First-principles data

At the SevenNet-0+D3(BJ) (machine-learned potential) level, GaAl2P3 (P3m1) (remark: without LO-TO splitting) shows a top optical phonon of 414 cm⁻¹.